Calculated properties

Ca2Cu4AlGe3 in C222, Mn substituting for Cu (site 3 of 3), 1 in 12; DFT-PBEsol (remark: doubtful); net spin magnetisation per cell: 2.794 μ_B
Ru2CoNiGe4 (ruthenium cobalt nickel germanide) in Cm; DFT-PBEsol; θD from the mean sound velocity: 387.8 K
NaLi2LaP2 in P-3m1, (11-20) surface, 4.3 Å film; DFT-HSE06; conduction band minimum below the vacuum level: 2.17 eV
La-Zn-Al compound LaZnAl in Imm2, (100) face, 6.9 Å film; DFT-r2SCAN; mean NN distance: 2.823 Å; slab thickness between the outermost nuclei: 4.941 Å; smallest interatomic separation: 2.602 Å
Ba-Pd-Ga compound BaPdGa, film with its surfaces parallel to the (110) planes, about 10 Å thick (on the ordered crystal's own axes), with La for the outermost Ba; BEEF-vdW; theoretical E_gap: 0.00 eV
Ru2LaSiAs in I4mm; OFR2; density of states within about 0.2 eV of the Fermi energy: 0.445 states/eV per atom
La2AgF8 (lanthanum silver fluoride) in C2/m, (010) face, 16.9 Å film; HISS; density of states within about 0.2 eV of the Fermi energy: 0.425 states/eV per atom
Ba2CdAs2 (barium cadmium arsenide) in Ibam; DFT-HSE06; unit-cell parameter a: 7.210 Å; lattice parameter b: 13.51 Å; unit cell dimension c: 6.729 Å; calculated density: 5.441 g/cm³; mean NN distance: 2.999 Å; average distance from As to its 2 nearest neighbors: 2.763 Å
Ni3PtPdGeSi3 in Pm; vdW-DF2; reflectance (589 nm): 59.26 %; n(589 nm): 3.040; optical constant k at λ = 589 nm: 3.678; n(193 nm): 1.306; optical constant k at λ = 193 nm: 2.248
Cd3SSeTe in Imm2, (100) surface, 6.5 Å film; WC; E_vac − E_VBM: 5.37 eV
Cu-Au-Li compound Cu3AuLi16 in I4/m; r2SCAN+SOC; volume: 15.9 Å3/atom
Co3Si7 (cobalt silicide) in Im-3m, Ge atom occupying a Si lattice site (4-fold site), 1 in 28; DFT-r2SCAN; energy of substitution: 0.40 eV
SrLaRu2Ge2 (strontium lanthanum ruthenium germanide) in P4mm, neutral Sr vacancy, 24-atom cell; PBEsol+DMFT; largest paramagnetic-state d-shell local moment at long times: 0.063 μ_B; largest instantaneous d-electron local moment: 1.478 μ_B
Ti-Mo-W-Rh compound Ti3MoWRh in I4/mmm; DFT (LDA) (remark: doubtful: it includes the strain energy of another functional's geometry); mixing energy relative to Ti3Mo2Rh and Ti3W2Rh in the P4/mmm structure: 2.939 meV/atom
Zn4HfSnO8 in P2/m, neutral O vacancy (next to 1 Sn and 2 Zn), 28-atom cell; DFT-HSE06; avg. 1NN radial relaxation around the defect (+ outward, − inward): -0.061 Å; maximum atomic displacement in the host lattice: 0.259 Å
Hf4Ta2Al3C3 in C2/c; DFT-HSE06; density of states within about 0.4 eV of the Fermi energy: 0.260 states/eV per atom